First-principles data

Calculations on Bi₂NiMn₆ (P-62m) with DFT (r2SCAN) (remark: not the ground state; doubtful: it relaxed to a cell whose proportions differ from the given one's by over 8%) yield a DOS within ~0.2 eV of EF of 0.771 states/eV per atom, a near-EF spin polarization of -52.08 % and a maximum local spin moment of 4.153 μ_B.